crystal, space group, system, theory, remark, result
InAgPd₂Sc₄, "C2/m, monoclinic", -, SOGGA, -, density of states N(E) averaged over approximately EF ± 0.4 eV 0.800 states/eV per atom
La2NiGa6, Fm-3m, "(111) surface, 5.1 Å film", DFT-PBEsol, -, surface energy 1.2 J m-2
Be₄RbAs₃, "P4/mmm, tetragonal", "neutral vacancy on the arsenic sublattice (8-fold site), 64-atom supercell, elemental reference states", DFT-HSE06, doubtful: it includes the strain energy of another functional's geometry, defect formation enthalpy ΔHf 3.3 eV
PtMg₂SrGe (1 0 0), "I4mm, tetragonal", thickness t = 6.6 Å, DFT-r2SCAN, -, mean nearest-neighbor separation 2.684 angstrom; film thickness t from the outermost nuclear positions 4.816 angstrom; shortest interatomic distance 2.419 angstrom
YPdAs, Pnma, "(100) surface, 6.9 Å film", r²SCAN+D3(BJ)-ATM, -, computed energy band gap 0.0 eV
Al₆Cu₃Ir (112̄0), "P3m1, trigonal", thickness t = 6.2 Å, DFT (LDA), doubtful: it includes the strain energy of another functional's geometry, surface energy 1.7 J m-2
CaSnO₃ (calcium stannate), "Pnma, orthorhombic", "(1 0 0) face, thickness t = 5.7 Å", rigid-ion Morse (force field), -, surface energy 1.7 J m-2
Co₄Mn₂PdFe₂, "C2/m, monoclinic", -, PET-OMat-S (machine-learned potential), -, formation enthalpy 0.1 eV per atom
PbVO3Cl, Pnma, "(001) surface, 7.1 Å film", r²SCAN+rVV10, -, electron affinity χ 5.1 eV
NiMn₃Ta₂, "R3̄m, rhombohedral", -, DFT-HSE06, -, atomic volume 13 Å³ per atom
Sn₂MgO₃, "Pmmn, orthorhombic", -, PET-OMAD-S+D3(BJ) (machine-learned potential), doubtful: it relaxed to a cell whose proportions differ from the given one's by over 8%, atomic volume 16 Å³ per atom
In₄Rh₃, "R3̄m, rhombohedral", -, DFT-PBEsol, without LO-TO splitting, top zone-centre optical mode 195 cm⁻¹